First-principles data

wurtzite SiGe (P6_3mc) | rVV10 (remark: doubtful: it includes the strain energy of another functional's geometry) | ΔE relative to I-4m2 -367.5 meV atom⁻¹